1. CH₄ on an a-Si₃N₄ slab with 4.3 F and 4.3 NH groups per nm², coverage 0.86 per nm², intact: r2SCAN+rVV10 (remark: one small patch, and a learned potential made the glass; the surface is metastable, as it has a lower form) minimum nonbonded C(ads)···H(surf) distance 2.62 angstrom, largest Δr(C–H) upon adsorption 0.002 angstrom